DFT results

MgP4O8 (P-1) by DFT (r2SCAN) -> volume 13.1 Å³ per atom
Ba4Pd4Li3AgZn4 (R3m) by BEEF-vdW -> volume 25.7 Å³ per atom
RbTlAg2Te2 (P-3m1), P-3m1 order with 62% unlike pairs by PET-OMAD-S (machine-learned potential) -> volume 30.8 Å³ per atom
PbGeS2 (P4/mmm) by LAK -> volume 25.3 Å³ per atom